First-principles data

We ran r2SCAN meta-GGA on Ru5PdGa6 (space group Immm) and found that its calculated band gap is 0.00 eV.